Simulation summary

HSE06 on r²SCAN geometries gives ordered Te-for-Si substitution (1 per 16 Si sites) in Si (silicon) (Fd-3m) (Si15Te (R3m), uncharged cell, pure shear stress on (111) along [11-2], other stresses zero) (remark: the structure may change to another form before the highest stress; the cell distorts with no load, and only one orientation of that was followed; a metastable form, as the cell has a lower one with no load; on a coarse k-mesh that may miss the band edges) a bandgap between the highest occupied and lowest unoccupied states at the maximum of the r2SCAN stress–strain curve (zero if the guest species contributes free carriers) of 0.00 eV.